DFT results

- substitutional Mo on Al sites at the Σ3 (112)[1-10] STGB in CsCl-structured RuAl, segregant areal density 1.15 nm^-2: PBEsol (remark: not checked against measurements) ΔE_seg, most stable site, referenced to the like site in bulk RuAl (negative for binding) -0.54 eV